Computed values

VNbC2 (R-3m), neutral Nb vacancy, 28-atom cell by DFT-PBE => mean radial displacement of the defect's first coordination shell (positive outward) -0.003 Å, largest displacement of a host atom 0.141 Å
ZrSi5C6 (R3), V_Si^{0} center (site 3 of 3), supercell of 24 atoms by DFT-PBE => mean radial displacement of the defect's first coordination shell (positive outward) 0.113 Å, largest displacement of a host atom 0.156 Å
ordered Ge0.25Si0.75 (P1), V_Si^{0} center (site 2 of 9), supercell of 24 atoms by DFT-PBEsol => mean radial displacement of the defect's first coordination shell (positive outward) -0.191 Å, largest displacement of a host atom 0.541 Å
ordered Mg0.5Zn0.5O (I41/amd), V_O^{0} center, supercell of 32 atoms by DFT-r2SCAN => mean radial displacement of the defect's first coordination shell (positive outward) -0.063 Å, largest displacement of a host atom 0.428 Å
InSb-IV (Cmcm), neutral In vacancy (site 1 of 2), 24-atom cell by DFT-PBEsol => mean radial displacement of the defect's first coordination shell (positive outward) -0.083 Å, largest displacement of a host atom 1.045 Å
Sb3AsSe3 (R3m), V_As^{0} center, supercell of 28 atoms by DFT-PBEsol => mean radial displacement of the defect's first coordination shell (positive outward) -0.180 Å, largest displacement of a host atom 1.115 Å
NiCo3Si8 (Pm-3m), V_Co^{0} center, supercell of 24 atoms by DFT (LDA) => mean radial displacement of the defect's first coordination shell (positive outward) -0.028 Å, largest displacement of a host atom 0.029 Å
AlIn2As2Sb (Imm2), As_Sb^{0} center, supercell of 30 atoms by DFT-PBE => mean radial displacement of the defect's first coordination shell (positive outward) -0.141 Å, largest displacement of a host atom 0.148 Å